Calculated properties

Within r2SCAN+rVV10, BaSc<sub>4</sub>Al<sub>5</sub> (P4/mmm) (remark: doubtful: it includes the strain energy of another functional's geometry) is found to have a formation energy of -0.4 eV atom⁻¹.
Ti<sub>6</sub>ZnAs<sub>2</sub> (P31m) was studied in HSE12, where its DOS near E<sub>F</sub> (about ±0.4 eV) equals 0.469 states/eV per atom.
Ti<sub>5</sub>Cu (Cmmm) was studied in TM (remark: doubtful: it includes the strain energy of another functional's geometry), where its formation energy equals 0.0 eV atom⁻¹.
Within hybrid DFT (HSE06), a (100)-oriented surface of SrIrSi (P4/nmm) (film thickness 8.2 Å) (remark: doubtful: it includes the strain energy of another functional's geometry) is found to have a surface energy σ of 1.2 J/m².
A Mn substitutional on Rh (Mn<sub>Rh</sub>) in L12 TaRh<sub>3</sub> (Pm-3m) (1 out of 24) was studied in DFT (r2SCAN), where its DOS near E<sub>F</sub> (about ±0.4 eV) equals 0.551 states/eV per atom, its spin polarization ratio near the Fermi energy equals 5.72 %, its total spin moment m<sub>s</sub> of the cell equals 3.133 Bohr magnetons and its maximum atom-resolved spin moment equals 3.676 Bohr magnetons.
Within DFT (r2SCAN), NbRh5 (Cmmm) is found to have a volume per atom of 14 Å3/atom.
Within DFT (PBEsol), a Sn substitutional on As (Sn<sub>As</sub>) in Ca<sub>2</sub>ZnNAs (P4/mmm) (1 out of 6) is found to have a substitution energy of 1.3 eV.
A Sc substitutional on Zr (Sc<sub>Zr</sub>) in zirconium(IV) molybdate (ZrMo<sub>2</sub>O<sub>8</sub>) (C2/m) (1 out of 4) was studied in hybrid DFT (HSE06) (remark: doubtful: the k-mesh, or the interpolation on it, may be too coarse), where its theoretical largest spacing between adjacent energy levels near the Fermi level equals 4.235 eV and its theoretical energy gap between occupied and unoccupied states equals 0.214 eV.
Within PET-OMat-S (machine-learned potential), Fe<sub>6</sub>Mn<sub>2</sub>Co (R-3) is found to have a shear modulus (VRH average) of 83.38 GPa, an isotropic Young's modulus in the Voigt–Reuss–Hill (VRH) scheme of 214.1 GPa, an ω<sub>max</sub>(Γ) of the simulation cell of 291.0 cm-1, a Fe<sub>2</sub>Co–Fe<sub>2</sub>Mn mixing energy (P-3m1 endmembers as reference) of 5.469 meV atom⁻¹, a VRH Poisson's ratio of 0.284 and a longitudinal wave velocity of the polycrystalline aggregate of 5.795 km/s.
Within DFT (r2SCAN), a (010)-oriented surface of Ti<sub>5</sub>Sb (Cmmm) (film thickness 6.5 Å) is found to have a surface energy σ of 2.3 J/m².
Within WC, BaCaCu8P4 (C2/m) is found to have a DOS near E<sub>F</sub> (about ±0.4 eV) of 0.349 states/eV per atom.
Nb<sub>5</sub>Au (Cmmm) was studied in r2SCAN+SOC, where its DOS near E<sub>F</sub> (about ±0.4 eV) equals 0.897 states/eV per atom.
Within hybrid DFT (HSE06), a Ga substitutional on Mg (Ga<sub>Mg</sub>) in wurtz-stannite MgCu<sub>2</sub>SiS<sub>4</sub> (1 out of 4) is found to have a theoretical energy gap between occupied and unoccupied states of 0.656 eV, a total spin moment m<sub>s</sub> of the cell of 1 Bohr magnetons and a maximum atom-resolved spin moment of 0.263 Bohr magnetons.
A neutral Sc-on-Ru antisite in Sc3Ru3Ge2Si (P-62m) (27-atom cell, from the pure elements) was studied in hybrid DFT (HSE06) (remark: doubtful: it includes the strain energy of another functional's geometry), where its E<sub>f</sub> equals 1.8 eV.
Within DFT-LDA, a neutral Se vacancy (site 6 of 8) in Ta2Sn3S2Se8 (P3m1) (45-atom cell) is found to have a DOS near E<sub>F</sub> (about ±0.4 eV) of 0.337 states/eV per atom.
Cl substituting for O (next to 1 Ru) in Ba3CaRu2O9 (P63/mmc) (1 in 18) was studied in DFT (PBEsol) (remark: not the ground state), where its total spin moment m<sub>s</sub> of the cell equals 7 Bohr magnetons and its maximum atom-resolved spin moment equals 1.004 Bohr magnetons.